a free-standing (111) film of 5 cation layers cut from polar orthorhombic (Pca21) Hf0.5Zr0.5O2, polar axis c, Hf and Zr in alternate planes, 1×2 cell, with 1 × (OH⁻ added on the positive face and H⁺ added on the negative face) per 91 Å² cell
functional: r²SCAN+rVV10
remark: not checked against measurements
mean bond length of OH bound to 2 cations (at the polarization's negative face): 2.20 Å
mean Bader charge of OH bound to 2 cations (at the polarization's negative face): -0.71 e

a free-standing (100) film of 2 cation layers cut from polar orthorhombic (Pca21) HfO2, polar axis c, with 2 H2O taken up on each face per 25 Å² cell
functional: r²SCAN+rVV10
remark: not checked against measurements
mean bond length of OH bound to 2 cations (at the surface): 2.19 Å
mean Bader charge of OH bound to 2 cations (at the surface): -0.70 e
mean bond length of H2O bound to 1 cation (at the surface): 2.30 Å
mean Bader charge of H2O bound to 1 cation (at the surface): 0.02 e